Simulation summary

| Compound | Symmetry | Case | Theory | Result |
|---|---|---|---|---|
| HfO2 | Pca2_1 | C dopant on an O site paired with H at an interstitial site, charge +1, at a 3-fold site of O, C1 symmetry, atom: the defect's C, with 1 H, 1 O and 2 Hf as neighbours | DFT-r2SCAN | highest single-atom vibrational wavenumber with all other atoms frozen 956 cm⁻¹; second-highest vibrational wavenumber from the single-atom partial Hessian (all other atoms frozen) 787 cm⁻¹; lowest principal Einstein frequency of the atom with the rest of the lattice held fixed 546 cm⁻¹ |
| 4H-SiC | - | Cl dopant on a C site paired with a Ga dopant on a Si site, 4H polytype, charge -1, C1 but nearly Cs symmetry, atom: the defect's Cl, with 3 Si and 1 Ga as neighbours | PBEsol at r2SCAN's lattice | highest single-atom vibrational wavenumber with all other atoms frozen 306 cm⁻¹ |
| molybdenite (MoS2) | P6_3/mmc | N dopant on a S site paired with a Se dopant on a S site, 2H polytype, at the measured lattice, charge 0, C1 symmetry, atom: the defect's N, with 3 Mo as neighbours | DFT-r2SCAN | highest single-atom vibrational wavenumber with all other atoms frozen 567 cm⁻¹; second-highest vibrational wavenumber from the single-atom partial Hessian (all other atoms frozen) 547 cm⁻¹; lowest principal Einstein frequency of the atom with the rest of the lattice held fixed 541 cm⁻¹ |
| wurtzite GaN | - | B dopant on a Ga site paired with a Ca dopant on a Ga site, charge 0, Cs symmetry, atom: the defect's B, with 3 N as neighbours | DFT-r2SCAN | highest single-atom vibrational wavenumber with all other atoms frozen 942 cm⁻¹; second-highest vibrational wavenumber from the single-atom partial Hessian (all other atoms frozen) 796 cm⁻¹; lowest principal Einstein frequency of the atom with the rest of the lattice held fixed 631 cm⁻¹ |